We ran HSE06 on an In-for-Sn substitution (In_Sn) in a sheet of SnO2 (25% In) and found that its ionization potential is 8.83 eV.
We ran r²SCAN on a (110)-oriented surface of B3 AlP (3.9 Å film) and found that its electron affinity is 3.70 eV.
We ran LDA (VWN)+SOC on a two-dimensional crystal of YCl (R-3m) (3 layers) and found that its density of states within about 0.2 eV of the Fermi level is 1.735 states/eV per atom.
When BiCl3 (Pm-3m) is calculated with PBE, the calculated band gap is 1.14 eV.
When a neutral Se vacancy (site 1 of 2) in GeSSe (P3m1) (24-atom cell, from the pure elements) is calculated with PBE+D3(BJ), the formation energy is 0.82 eV.
When a Hf-for-Te substitution (Hf_Te) in vacancy-ordered double perovskite Cs2TeI6 (1 in 4) is calculated with LDA (remark: doubtful: it includes the strain energy of another functional's geometry), the substitution energy is -3.86 eV.
When a (010)-oriented surface of TiNbSi2 (Cmmm) (4.5 Å film) is calculated with PBEsol, the work function is 3.76 eV.
When C54 TiGe2 is calculated with MS2, the density of states within about 0.4 eV of the Fermi level is 0.360 states/eV per atom.